- trigonal Au6GeBi2 (P-3m1): r²SCAN mean Bader basin volume (Au) 20.9 Å³, mean Bader basin volume (Ge) 14.9 Å³, mean Bader basin volume (Bi) 23.2 Å³
- tetragonal CeCo9Ge4 (I4/mcm): r²SCAN nearest neighbours (Co–Co) 2.31 Å, nearest neighbours (Co–Ge) 2.36 Å, nearest neighbours (Ce–Ge) 3.24 Å
- LaPdF6 (P-1): r²SCAN mean spins with what they induce (Pd) 1 μB
- tetragonal Sr2MnTeO6 (I4/m): r2SCAN+U field gradient Vzz (Sr) -5.08 ×10²¹ V/m², field gradient's asymmetry (Sr) 0.00, quadrupole coupling size (Sr) 37.4 MHz, highest NQR line (Sr) 6.24 MHz, field gradient Vzz (Mn) 0.73 ×10²¹ V/m², field gradient's asymmetry (Mn) 0.00
- triclinic YPSe3S (P-1): r2SCAN + SOC valence spin splitting 0.00 meV, valence spin splitting coefficient α 0.00 eV Å, conduction spin splitting 0.00 meV, conduction spin splitting coefficient α 0.00 eV Å
- monoclinic Cs2(O2)Br (C2/m): HSE06 computed least direct gap 2.74 eV
- cubic VAu7 (Fm-3m): r²SCAN sizes of spin moments (with spin-orbit coupling, V) 2.60 μB, net spin moment (with spin-orbit coupling) 3.15 μB per formula unit
- RbCN3O6 (P21/c): r²SCAN electron mass (along b) 11 m_e, electron mass (at 11° from a) 23 m_e
- cubic CuCo4GaS8 (F-43m): r2SCAN shifted to the HSE06 gap refractive index at long wavelengths 3.28, electronic permittivity 10.7, refractive index at 589 nm 3.94, onset of direct absorption at 1 per μm 2.33 eV, computed onset above band gap 0.73 eV, onset of direct absorption at 10 per μm 2.38 eV
- tetragonal TmTe2 (P4/nmm): r2SCAN+rVV10 bulk modulus 68 GPa
- monoclinic Ta2Cr2C3 (C2/m): r²SCAN elastic constant (C11) 436 GPa, elastic constant (C12) 160 GPa, elastic constant (C13) 123 GPa, elastic constant (C22) 480 GPa, elastic constant (C23) 71.9 GPa, elastic constant (C33) 402 GPa
- triclinic KNa2CuF8 (P-1): r²SCAN distance to the next valence band of its spin 0.28 eV
- monoclinic MgRh2Zn6 (C2/m): r²SCAN reflectance (450 nm) 50 %, reflectance (550 nm) 54 %, reflectance (633 nm) 57 %, reflectance (650 nm) 59 %
- LaMg4Cu (Pmma): r²SCAN electrons per atom (filled shells, La 5d) 2.9, band centre from the Fermi level (filled shells, La 5d) -1.22 eV, electrons per atom (filled shells, La 4f) 0.1, band centre from the Fermi level (filled shells, La 4f) -0.85 eV, electrons per atom (filled shells, Cu 3d) 9.8, band centre from the Fermi level (filled shells, Cu 3d) -3.22 eV
- C12H8CdN8 (C2/c): r2SCAN+rVV10 field gradient Vzz (Cd) 4.26 ×10²¹ V/m², field gradient's asymmetry (Cd) 0.83
- hexagonal SrNi3Au2 (P6/mmm): r²SCAN net moment 0.25 μB per atom